DFT results

Task: estimate the r2SCAN+SOC result for ordered Zr$_{0.5}$Ti$_{0.5}$ZnSi$_2$ (space group #99).
Answer: volume 15.0 Å³/atom

Task: estimate the DFT-r2SCAN result for Mn2CoSn (space group F-43m) (remark: without LO-TO splitting).
Answer: highest zone-center phonon frequency 245 cm-1

Q: What does DFT-r2SCAN give for CdSiPBi (space group #24) (ε_[010] = +2.4%, uniaxial)?
A: The lattice constant a is 5.836 Å, the lattice constant b is 6.405 Å, the lattice constant c is 11.50 Å, the density is 5.880 g/cm³, the mean distance to the nearest neighbour is 2.482 Å and the shortest distance from Cd to its first shell of neighbours is 2.668 Å.

Q: What does MS2 give for YTiB4 (space group Pmma) (superlattice period 2 + 2) (remark: doubtful: it includes the strain energy of another functional's geometry)?
A: The formation energy is -0.72 eV/atom.

Task: estimate the PET-OMat-S (machine-learned potential) result for SnNi (space group #194).
Answer: highest zone-centre vibration of the computed cell 250.4 cm⁻¹

Q: What does PET-OMat-S (machine-learned potential) give for ordered Mg$_{0.5}$Hg$_{0.25}$Zn$_{0.25}$Se (space group #25)?
A: The elastic Debye temperature is 211.2 K.

Task: estimate the PET-OMat-S (machine-learned potential) result for K3Sc3TeSe5 (space group Cm).
Answer: formation energy -1.55 eV/atom

Task: estimate the DFT-r2SCAN result for Hg$_2$MgS$_3$ (space group #9) (ε_[010] = +2.4%, uniaxial) (remark: without LO-TO splitting).
Answer: highest zone-center phonon frequency 342 cm-1

Q: What does DFT-r2SCAN give for AgRbC$_2$ (space group #123)?
A: The calculated band gap is 2.81 eV.

Task: estimate the PET-OMAD-S (machine-learned potential) result for InAg$_5$Ca (space group #119).
Answer: shear modulus (Hill average) 25.92 GPa, Young's modulus (Hill average) 70.08 GPa, elastic constant C11 112.4 GPa, elastic constant C12 66.64 GPa, elastic constant C13 51.94 GPa and elastic constant C33 143.4 GPa

Q: What does DFT-r2SCAN give for ordered Cd$_2$Ta$_{0.5}$Nb$_{0.5}$N$_3$ (space group #5)?
A: The density is 7.615 g/cm³, the mean distance to the nearest neighbour is 2.044 Å, the lattice constant a is 10.98 Å, the lattice constant b is 6.362 Å, the lattice constant c is 5.973 Å and the β of the conventional cell is 122.5 °.

Task: estimate the DFT-r2SCAN result for RbBrF6 (space group R-3m) (+3% biaxial strain in the (10-10) plane, other dimensions held).
Answer: lowest optical phonon at the zone centre (negative if imaginary) -28.24 cm⁻¹

Task: estimate the PET-MAD-S 1.6 (machine-learned potential) result for Mo$_3$Ti$_3$Ge$_2$Si (space group #189) (uniaxial [0001] strain of +2%, laterally clamped).
Answer: lowest optical phonon at the zone centre (negative if imaginary) 110.4 cm⁻¹

Q: What does rVV10 give for SnMoVTiS$_8$ (space group #10)?
A: The volume is 20.2 Å³/atom.

Q: What does rVV10 give for BiIn$_5$S$_2$Se$_2$Te$_5$ (space group #8)?
A: The formation energy is -0.35 eV/atom.

Task: estimate the MACE-MPA-0 (machine-learned potential) result for chalcopyrite InAgTe$_2$ (-2.4% (100) biaxial strain, out-of-plane dimension fixed).
Answer: energy relative to the unstrained cell 10.27 meV/atom and mean in-plane stress, positive in tension -2.069 GPa